First-principles data

[transition-state theory on r²SCAN+rVV10 (no better than guessing on published processes)] clean Co(0001) vs. amorphous SiO2 with 4.1 OH/nm², initial uptake of HfCl4 after the inhibitor butanal (100 Pa; a full layer wherever it stays), gas-phase precursor at a pressure of 10 Pa (remark: this method missed its lab check on sticking probabilities; first steps on ideal surfaces, not a film's selectivity; one patch of a glass that a learned potential made; the limits are for a further step that takes 1 s or no time; the slab has a lower form; this approach missed its lab check on selectivity; uptake on Co(0001) is rough): lower bound on the base-10 logarithm of the uptake rate on Co(0001) relative to SiO2 at 150 °C = -41.4, lower bound on the base-10 logarithm of the uptake rate on Co(0001) relative to SiO2 at 250 °C = -36.8, lower bound on the base-10 logarithm of the uptake rate on Co(0001) relative to SiO2 at 350 °C = -33.7, upper limit of log10(R_Co(0001)/R_SiO2) for uptake at 150 °C = -33.6, upper limit of log10(R_Co(0001)/R_SiO2) for uptake at 250 °C = -28.0, upper limit of log10(R_Co(0001)/R_SiO2) for uptake at 350 °C = -24.2